First-principles data

Task: estimate the PBE result for monoclinic Pb2SSeTe2 (C2/m) (at the lattice parameters of Sn2SSeTe2).
Answer: avg. NN distance r_NN 2.837 angstrom and mean bond length between the Pb site and its 6 nearest neighbours 2.995 angstrom

Task: estimate the PBEsol result for orthorhombic NbRuO4 (Cmmm) (5 GPa).
Answer: mean atomic volume 11 Å^3/atom

Q: What does PET-OMat-S+D3(BJ) (machine-learned potential) give for trigonal Ga4SeS3 (P3m1) (4 GPa)?
A: The mean atomic volume is 20 Å^3/atom.

Task: estimate the PBE+D3(BJ) result for trigonal W2SSe3 (P3m1) ((0001)-plane biaxial strain: -0.75%).
Answer: mean atomic volume 19 Å^3/atom